Simulation summary

Ba11Cd8Bi14 (C2/m), (100) surface by PBEsol -> surface energy 0.40 J m-2
MgSc2O4 (Cmce) by r2SCAN with the gap of HSE06, with independent particles -> k (film, λ = 193 nm) 0.20, index of refraction of the film at 193 nm 2.69